HISS+SOC predicts that V₃WRh₈ (C2/m) (remark: doubtful: it includes the strain energy of another functional's geometry) has an energy of mixing from WRh2 and VRh2 in the I4/mmm structure of -11.62 meV/atom.